A H–Ti defect pair (H_i–Ti_Al) in wurtzite AlN (charge -2, spin 1, about Cs symmetry, nucleus: H with 1 Ti at 1.76 Å and 2 Al at 1.78 Å, part of the defect, 1.76 Å from the atom with the most spin) was studied in PBEsol on HSE06 geometries, where its isotropic ¹H hyperfine coupling a equals -15.8 MHz, its axial ¹H hyperfine coupling b (A∥ = a + 2b) equals 7.95 MHz and its net spin on the atom (in its Voronoi cell) equals 0.101 electrons.